Simulation summary

crystal	functional	remark	result
I4/mmm K2HgO2(001) on R-3m Sr3P2O8(0001)	r²SCAN+rVV10	-	work of separation 0.668 J/m²; shortest film–substrate distance 2.48 Å; potential step due to the interface dipole -0.936 eV
MoSe2 on MoTe2	r²SCAN+rVV10	-	interlayer adhesion energy 17.3 meV/Å^2; interfacial distance 3.70 Å; interface dipole barrier 0.0883 eV
vertical CaI2/WS2 heterostructure of monolayers	r²SCAN+rVV10 with HSE06 band edges	this method failed a lab check: barrier for holes	valence band discontinuity ΔEv (positive if higher in WS2) 1.24 eV
cubic ZrO2 (110)/pyrochlore Ca2Ta2O7 (110) interface	r²SCAN+rVV10 with HSE06 band edges	-	valence band discontinuity ΔEv (positive if higher in ZrO2) -0.677 eV; conduction band discontinuity ΔEc (positive if higher in ZrO2) 0.606 eV
amorphous SiO2 with a Re overlayer	r²SCAN with HSE06 band edges	a learned potential made the glass; doubtful	φBp 5.01 eV
vertical MgI2/Bi2Te2S heterostructure of monolayers	HSE06 with r²SCAN's spin-orbit shift	-	calculated band gap of MgI2 4.25 eV
film of cubic CdS (110) on monoclinic As2Te3 (201)	r²SCAN+rVV10	-	work of separation 0.279 J/m²; shortest film–substrate distance 2.99 Å; potential step due to the interface dipole 0.559 eV
Pm-3m BaMoO3(110) on F-43m InP(110)	r²SCAN+rVV10	-	shortest film–substrate distance 2.24 Å; potential step due to the interface dipole -0.903 eV